Simulation summary

We ran r2SCAN on monoclinic Y<sub>6</sub>Co<sub>3</sub>Ni [Cm] and found that its volume per atom is 23.0 Å3/atom. We ran r2SCAN on tetragonal MgPd<sub>4</sub>Pt<sub>35</sub> [I4/m] and found that its volume per atom is 15.2 Å3/atom. When perovskite ScVO<sub>3</sub> is calculated with r2SCAN+U, the volume per atom is 10.3 Å3/atom. We ran r2SCAN on LiGa4PbAs3 [P-43m] and found that its volume per atom is 23.3 Å3/atom. We ran r2SCAN on SrCaMoO5 [P21/c] and found that its volume per atom is 14.0 Å3/atom. We ran r2SCAN on orthorhombic IrSbP [Pbca] and found that its volume per atom is 18.5 Å3/atom. We ran r2SCAN on monoclinic Sr<sub>4</sub>Y<sub>4</sub>Mn<sub>2</sub>Fe<sub>2</sub>GaZr<sub>3</sub>O<sub>24</sub> [Cc] and found that its volume per atom is 12.2 Å3/atom. When triclinic V<sub>3</sub>Fe<sub>3</sub>Sn<sub>4</sub> [P1] is calculated with r2SCAN, the volume per atom is 17.5 Å3/atom. When trigonal Sc<sub>3</sub>PtZn<sub>2</sub> [P-3m1] is calculated with r2SCAN, the volume per atom is 18.1 Å3/atom. We ran r2SCAN on triclinic BaZrNbSe<sub>5</sub> [P-1] and found that its volume per atom is 27.3 Å3/atom. We ran r2SCAN on monoclinic Sc<sub>4</sub>PtSi<sub>4</sub> [C2/m] and found that its volume per atom is 17.7 Å3/atom. We ran r2SCAN+rVV10 on rhombohedral ZnInSbTe [R3m] and found that its volume per atom is 31.5 Å3/atom. When rhombohedral HfZr<sub>3</sub>C<sub>2</sub> [R-3m] is calculated with r2SCAN, the volume per atom is 17.2 Å3/atom. We ran r2SCAN on orthorhombic Cr<sub>5</sub>C<sub>2</sub>Se [Cmmm] and found that its volume per atom is 13.0 Å3/atom. When Co4PdZn5 [P21] is calculated with PBEsol, the volume per atom is 12.2 Å3/atom. When triclinic SrIn<sub>2</sub>GeO<sub>6</sub> [P-1] is calculated with r2SCAN, the volume per atom is 13.9 Å3/atom. When monoclinic SrFe<sub>2</sub>SiO<sub>5</sub> [P2<sub>1</sub>/c] is calculated with r2SCAN+U, the volume per atom is 13.7 Å3/atom. We ran r2SCAN on PtSi2O6 [P-3] and found that its volume per atom is 14.4 Å3/atom. When orthorhombic CoGaNb<sub>4</sub>Te<sub>4</sub> [Ibam] is calculated with r2SCAN+rVV10, the volume per atom is 23.6 Å3/atom. When tetragonal ScPt<sub>4</sub>Al [I4/mmm] is calculated with r2SCAN, the volume per atom is 15.4 Å3/atom. We ran r2SCAN on cubic Ta<sub>4</sub>Co<sub>8</sub>CuAl<sub>3</sub> [Pm-3m] and found that its volume per atom is 12.9 Å3/atom. We ran r2SCANh on orthorhombic BaCo<sub>2</sub>O<sub>3</sub> [Fdd2] and found that its volume per atom is 14.4 Å3/atom. We ran r2SCAN+U+rVV10 on V2MoO7 [P21] and found that its volume per atom is 10.5 Å3/atom. We ran r2SCAN+rVV10 on monoclinic IrSb<sub>2</sub>O<sub>5</sub> [C2/c] and found that its volume per atom is 12.1 Å3/atom. We ran r2SCAN on GdO [P-3m1] and found that its volume per atom is 19.8 Å3/atom. We ran r2SCAN on orthorhombic FeAl<sub>2</sub>Ge [Pmma] and found that its volume per atom is 15.5 Å3/atom. We ran r2SCAN on CoGaAl [P2/m] and found that its volume per atom is 14.4 Å3/atom. When orthorhombic Tl<sub>2</sub>MoSe<sub>4</sub> [Pnma] is calculated with r2SCAN, the volume per atom is 31.7 Å3/atom. We ran r2SCAN on triclinic TiMo<sub>4</sub>Ga<sub>2</sub> [P-1] and found that its volume per atom is 15.2 Å3/atom. When orthorhombic Sr<sub>6</sub>Ni<sub>3</sub>O<sub>10</sub> [Immm] is calculated with r2SCAN, the volume per atom is 13.8 Å3/atom. When triclinic Au<sub>5</sub>Ge<sub>2</sub>As<sub>3</sub> [P-1] is calculated with r2SCAN+rVV10, the volume per atom is 20.4 Å3/atom. We ran r2SCAN+rVV10 on Cs2TlMnCl6 [P4/mmm] and found that its volume per atom is 29.4 Å3/atom.